Simulation summary

Formula	Space group	Case	Theory	Remark	Result	expt.
GeMn₆Pb	P4/mmm	-	DFT (PBEsol)	not the ground state	N(E) within ~0.2 eV of EF 1.011 states/eV per atom; spin polarization near EF -25.99 %; maximum local spin moment 2.375 Bohr magnetons	-
C15 Co₂Ta	Fd-3m	+2.4% uniaxial strain along [001]	EAM (force field)	-	E_strained − E_unstrained 3.554 meV/atom; uniaxial stress (+ tensile, − compressive) 3.664 GPa	-
O₃SrZr	P4mm	at 9 GPa	GW (G0W0@PBE)	-	calculated bandgap energy 5.07 eV	-
In₂SSe	-	2D form	vdW-DF-cx	doubtful	IP 6.25 eV	-
Cu₂La	P6/mmm	-	DFT (PBEsol)	-	frequency of the lowest Γ-point optical mode (negative values denote imaginary frequencies) 120.2 cm-1	-
ZnTe	F-43m	-0.75% biaxial strain in the (001) plane	AM05	doubtful	average high-frequency dielectric constant 9.104	unstrained ZnTe (F-43m): electronic permittivity = 7.28 (300 K)
SnCdS2	P4mm	at 1.5 GPa	DFT-LDA	-	mean carrier speed at the Fermi energy 3.949 10⁵ m/s	-
BiMnS₃	C2/m	+1.5% biaxial strain in the (010) plane	rev-vdW-DF2	-	V/N 22.0 A^3/atom	-